Simulation summary

Calculations on the W-Mg pair (W$_\text{Hf}$–Mg$_\text{Hf}$) in HfZrO$_{4}$ (hafnium zirconate) (No. 7) (polar orthorhombic phase, Hf and Zr in alternate (001) planes, charge +1, spin 1/2, about C1 symmetry, nucleus: Zr with 7 O at 2.02 to 2.28 Å, 2.28 Å from the atom with the most spin) with r2SCAN on HSE06 geometries yield a C$_{Q}$(⁹¹Zr) of -32.0 MHz and a Voronoi spin population of the atom of -0.012 electrons.

With r2SCAN, we obtain for an In atom (bonded to 5 O; to 6 O without the defect; 3.72 Å from the defect) at an O vacancy with one H 2.0 Å away (charge -1; as H on metal; the missing O was bonded to 3 In; the metals nearest to the vacant site are In at 1.7 Å, In at 1.7 Å, In at 2.2 Å, Ga at 3.6 Å and Ga at 3.6 Å) in amorphous In-Ga-Zn oxide (In:Ga:Zn = 3:1:2) (remark: such values missed their lab check, which had only other elements; a learned potential made the glass; metals trap two of the electrons, and in HSE06 such forms are almost never as stable as charge +1) an indium-115 quadrupolar coupling C_Q of -333 MHz and an asymmetry parameter η of the electric field gradient tensor of 0.56.

Calculations on the ligand transfer F* + SiCl2(CH3)2 → Cl* + SiFCl(CH3)2, which hands Cl to a top In atom (originally bonded to 3 O and 3 F) on fluorinated bixbyite In2O3(111), with 3.4 F per nm² (1.78 nm² cell) with RPBE//r2SCAN+rVV10 (remark: r2SCAN+rVV10 missed its lab check on barriers; the reagent may bind far more strongly at the surface's O) yield an energy barrier from the adsorbed state of 1.32 eV.

Calculations on the band of the O-H stretch of weakly hydrogen-bonded OH bonded to Si (the lower in wavenumber of 2 such; one mode per cell) at the reacting site before the step O-H* + BCl3 → O-BCl2* + HCl on low-cristobalite SiO$_{2}$(101) (single-silanol coverage: 4.9 nm⁻²) (1.6 nm² cell) with rev-vdW-DF2 yield an average interatomic distance in the bonds that stretch of 0.981 Å.

With HSE06, we obtain for O_i point defect near the interface of a-HfO$_{2}$ on a-InGaZn$_{4}$O$_{7}$ (0.1 Å into the amorphous HfO2 from interface 2, bonded to 1 O at charge +2, bonded to 2 Hf + 1 In at charge -2) (remark: one site in one model) a net spin moment, q = +1 of 1 μ_B, a d(O–O), shortest bond of the O atom, q = +1 of 1.307 Å, a net atomic charge on the O atom from IAO population analysis, charge state +1 of -0.18 e and a maximum on-site spin moment from Hirshfeld partitioning, on O, charge state +1 of 0.55 μ_B.

Calculations on a Ti atom (in C9H21O3Ti; bonded to 3 O, and to 2 O of the surface) of the adsorbed product of the step Ti(OiPr)4 → Ti(OiPr)3* + OiPr* on bare anatase TiO2(101) (coverage 0.86 per nm²) with HSE06 ΔSCF on r2SCAN+rVV10 geometries (remark: its lab check passed, but had no case like this; the product may have lower forms; less sure for a transition metal in a compound) yield a Ti 2p3/2 binding energy shift relative to the substrate peak of -0.10 eV.

Calculations on one impact of a neutral 50 eV Ar atom on Mo(110) surface with θ_O = 0.5 ML in threefold hollow sites and (2×1) order (incident along the normal, on a line that passes 0.97 Å from Mo 0.1 Å below the top and 1.70 Å from Mo at the top, slab at 0 K, depths below the host's highest atom, negative above it) with r2SCAN molecular dynamics (remark: one trajectory, not a mean) yield a potential energy change at 0.8 fs of -0.04 eV, a potential energy change at 5 fs of -0.02 eV, a potential energy change at 9.2 fs of 0.24 eV, a potential energy change at 13.4 fs of 1.51 eV, a potential energy change at 17.8 fs of 8.75 eV and a potential energy change at 21.8 fs of 24.35 eV.

Calculations on Ru(dmbd)(CO)$_{3}$* → Ru(CO)$_{3}$* + dmbd* on Ru(0001) with 7.5 CO nm⁻² preadsorbed (1.59 nm² cell, dmbd: 2,3-dimethylbutadiene) with RPBE//rev-vdW-DF2 (remark: DFT didn't follow the whole path; an earlier saddle may be higher) yield a TS energy vs. gas-phase reactant of 4.44 eV.

With PBEsol on HSE06 geometries, we obtain for the O-Li pair (O$_\text{N}$–Li$_\text{Ga}$) in α-gallium(III) nitride (charge 0, spin 1/2, about Cs symmetry, nucleus: Li with 2 N at 1.94 Å and 1 O at 2.01 Å, part of the defect, 2.43 Å from the atom with the most spin) a contact hyperfine coupling to the lithium-7 nucleus of -3.77 MHz, an anisotropic ⁷Li hyperfine constant b (A∥ = a + 2b) of 1.51 MHz, a ⁷Li quadrupolar coupling constant C$_{Q}$ of -0.28 MHz and a Voronoi spin population of the atom of 0.018 electrons.

With r2SCAN ΔSCF on r2SCAN+rVV10 geometries, we obtain for a C atom (in C12H9Co2O6; bonded to O and Co, and to Pt of the surface; one of 4 alike) of reacted dicobalt hexacarbonyl tert-butylacetylene (split into C12H9Co2O6 (on Pt) and H (on Pt)) on bare Pt(111) surface (coverage 0.94 per nm²) (remark: its lab check passed, but had no case like this; other products may be lower) a C 1s binding energy (referenced to the Fermi level, calibrated to one measured line) of 285.66 eV.

Calculations on an ordered monolayer of the thiol C12H26S (R-SH → RS* + ½ H2, R = dodecyl) on bare CoSi2(111), ending in a Si-Co-Si trilayer with optB88-vdW on rev-vdW-DF2 geometries (remark: not checked against measurements; a small difference, which magnifies errors) yield a reaction energy per additional molecule as coverage goes from 3.28 to 4.10 nm⁻² (negative if favourable) of -2.5 eV and a reaction energy per additional molecule as coverage goes from 4.10 to 5.47 nm⁻² (negative if favourable) of 1.6 eV.

Calculations on atomic I adsorbed on Al/Sc-terminated Al3Sc(111) precovered with 6.0 I per nm² (1.16 nm² cell) with r2SCAN+rVV10//rev-vdW-DF2 (remark: the same calculation in rev-vdW-DF2 missed its lab check on clean surfaces) yield an energy of adsorption (negative = exothermic) of -2.36 eV and an adsorption energy relative to that on the clean surface (positive = destabilized) of 0.74 eV.

Calculations on the aqueous cleavage of the Zn-O bond of Zn(OH)(H2O)2-OGa(OH)2(H2O) (a cluster model of an oxide of In, Ga, Zn or Sn, such as IGZO or ITO) by oxalic acid (3 further explicit waters, etchant at 1 mol/L, a path on which the metal first binds the new group) with ωB97M-V/SMD//B3LYP-D4 (remark: this method missed its lab check; the change with temperature is unreliable; the metal has fewer neighbors than in many solids, so may react far more easily than its film; the metal may hold too few waters; ωB97M-V's barriers on metals are below measured ones; forms with a further bridge, which can be much lower, were left out) yield a ΔG‡ at 80 °C (maximum rise in G from the reactants or any prior minimum) of 32.7 kJ/mol and a log₁₀(k$_{TST}$/s⁻¹) per bond (80 °C, [etchant] = 1 M) of 8.0.

With optB88-vdW//rev-vdW-DF2, we obtain for the reaction Ru(acac)2(CO)2* → Ru(acac)(CO)2* + acac* on Al-terminated RuAl(100) precovered with 11.2 H per nm² (1.61 nm² cell, acac: acetylacetonate) (remark: the same calculation in rev-vdW-DF2 missed its lab check on clean surfaces' barriers; the clean surface was searched harder than the layer; the saddle is mainly another motion than the bond's breaking; it binds differently on the clean surface) an E$_{TS}$(covered) − E$_{TS}$(clean), both relative to the gas phase of -1.07 eV.

Calculations on the Pt(111)/Pca2_1-Hf$_{0.5}$Zr$_{0.5}$O$_{2}$(111)/Pt(111) junction in short circuit (6 cation planes thick, ordered alloy, fcc Pt strained to fit the film, abrupt single-domain model, polarization counted from cubic fluorite, with W in place of all the outermost cations and 1 O added for each outermost cation at its top interface, polarized toward the top interface) with LDA on r2SCAN+rVV10 geometries (remark: the same calculation in HSE06 missed its lab check; an electrode reconstructed; the film became distorted at an interface) yield an electron barrier Φ$_{e}$ at the interface with negative bound polarization charge of 1.98 eV, an electron injection barrier at the electrode to which the polarization points of 1.58 eV, a hole barrier height for polarization directed away from the interface of 2.06 eV and a Schottky barrier for holes Φ$_{Bp}$ (P toward the contact) of 2.46 eV.

Calculations on Ge-Si bond breaking by F⁻(aq) in SiGe modeled as a GeH$_{2}$(SiH$_{3}$)-SiH$_{3}$ cluster (2 further explicit waters, etchant at 1 mol/L, direct path with no adduct) with LC-ωPBE-D3(BJ)/SMD//B3LYP-D4 (remark: this method missed its lab check) yield a relative Gibbs energy of the pre-reactive complex (25 °C, separated reactants as zero) of 35.4 kJ/mol, a Gibbs energy of the first transition state relative to the separated reactants (Ge-F forms, Ge-O forms and Ge-Si breaks, 25 °C) of 172.4 kJ/mol, a free energy at 25 °C of the bond-cleaved intermediate with a new group on the centre, relative to the isolated reactants of 168.0 kJ/mol, a Gibbs free energy of the second transition state (H transfer) relative to the separated reactants at 25 °C of 167.8 kJ/mol and a Gibbs energy ΔG of the post-reactive complex relative to the reactants at infinite separation (25 °C) of 51.5 kJ/mol.

Calculations on Br trapped at a vacancy in Co (cobalt metal) (No. 225) (ferromagnetic, vacancies in equilibrium, under 1 bar of Br2, if no compound forms) with PBEsol on rescaled RPBE geometries (remark: not checked against measurements) yield a log₁₀ c$_{eq}$ (dissolved Br atoms per host atom, T = 100 °C) of -36.4, a log₁₀ c$_{eq}$ (dissolved Br atoms per host atom, T = 400 °C) of -21.9 and a log₁₀ c$_{eq}$ (dissolved Br atoms per host atom, T = 800 °C) of -15.1.

With optB88-vdW//rev-vdW-DF2, we obtain for the reaction SiH2I2* → SiHI2* + H* on Ni-terminated δ-Ni2Si(100) (axes b < a < c) precovered with 5.7 Cl per nm² (1.05 nm² cell) (remark: the same calculation in rev-vdW-DF2 missed its lab check on clean surfaces' barriers) a reverse E$_{a}$ relative to isolated adsorbed products of 0.78 eV, a TS energy vs. gas-phase reactant of -1.18 eV and an E$_{TS}$(covered) − E$_{TS}$(clean), both relative to the gas phase of 1.10 eV.

With r2SCAN+rVV10, we obtain for a surface Cu atom (bonded to H and 8 Cu, and to Si of the adsorbate; 0.1 Å above the adsorbate-free surface's top heavy atom; one of 3 alike) beside reacted SiH3(NiPr2) (split into C6H16NSi (on Cu) and H (on Cu)) on bare Cu(100) surface (coverage 0.99 per nm²) (remark: other products may be lower) a d(Cu–H) of 1.65 Å, a d$_{min}$(Cu–Cu) of 2.45 Å, an upper end of the Cu–Cu bond-length range of 2.72 Å and a copper–silicon bond distance to the adsorbate of 2.39 Å.

With RPBE on r2SCAN geometries, we obtain for K diffusion by exchange with a vacancy in Nb$_{2}$N (niobium subnitride) (No. 162) (on Nb's site, paired with a vacancy of Nb) (remark: not checked against measurements; activation energies built on it missed their lab check) an E$_{m}$ in the (001) plane of 4.34 eV, an upper limit on the migration energy for diffusion in all three dimensions of 4.57 eV and a highest saddle-point energy for solute jumps, relative to the most stable solute–vacancy pair of 3.79 eV.

With r2SCAN, we obtain for Ge-doped cubic BN (F-43m) with 1.56% of the N sites substituted (1.3×10²¹ cm⁻³) (periodic array of neutral dopants, at the undoped r2SCAN lattice, site symmetry 3m, no spin-orbit coupling) (remark: not checked against measurements; another form is close in energy, and other methods may prefer it) a hole–dopant scattering potential (rms matrix element × cell volume) for states 0.75 Å⁻¹ apart and 0.30 eV from the band edge of 15 eV Å³.

With r2SCAN+rVV10//rev-vdW-DF2, we obtain for the reaction Al(CH3)2Cl* → Al(CH3)2* + Cl* on Al-terminated D023-ZrAl3(110) (remark: the same calculation in rev-vdW-DF2 missed its lab check) an energy barrier for the surface reaction from the adsorbed initial state of 0.15 eV and a TS energy vs. gas-phase reactant of -1.47 eV.

With DD-PBE0 on HSE06 geometries, we obtain for a Ru-on-Ti substitution in tetragonal strontium titanium oxide (No. 140) (charge +2, spin 1, about C1 symmetry, nucleus: Ru with 6 O at 1.86 to 1.97 Å, part of the defect and with the most spin) (remark: transition-metal guests' couplings missed their lab check; some of the distortion may be the host's own; the orbital term is left out, and may be large) an isotropic HFCC of ¹⁰¹Ru of 64.4 MHz and a ¹⁰¹Ru uniaxial hyperfine parameter (A∥ − A$_{iso}$)/2 of -15.0 MHz.

With r2SCAN-D4/SMD//B3LYP-D4 with no outer waters, we obtain for the aqueous conversion of [NiF(H2O)5]²⁺ (octahedral, doublet) to [Ni(HF)(OH)(H2O)4]²⁺ (octahedral, quartet) (balanced by liquid water) (remark: not checked against measurements) a standard Gibbs free energy change at 25 °C of 47.0 kJ/mol.